Simulation summary

Task: estimate the DFT (r2SCAN) result for zirconium(III) nitride (ZrN) (Fm3̄m, no. 225) (in compression along [100], other stresses relaxed) (remark: past the first instability in r2SCAN).
Answer: shortest Zr-N distance (among the unstrained crystal's neighbours, at the highest stress) 1.75 Å and longest Zr-N distance (among the unstrained crystal's neighbours, at the highest stress) 2.52 Å